First-principles data

1. half-Heusler MgCuBi: PBEsol+SOC elastic stiffness coefficient c44 32.72 GPa, polycrystalline Poisson's ratio ν (Hill average) 0.294, polycrystalline longitudinal sound velocity 3.617 km s⁻¹, vt (polycrystal) 1.955 km s⁻¹, θD^el 234.3 K